* NiO(OH) (space group Cm, No. 8): r²SCAN+U+rVV10 bulk modulus 115 GPa
* ThMg2 (110) (space group Fd-3m, No. 227): DFT (r2SCAN) work function 3.61 eV